compound & space group & case & functional & result \\
\hline
Lu1 O4 W1 & P2/c, monoclinic & at 15 GPa & r2SCAN & calculated band gap 0.00 eV \\
Ta4 W5 & C2/m, monoclinic & - & MACE-MPA-0 (machine-learned potential) & atomic volume 16.9 Å^3/atom \\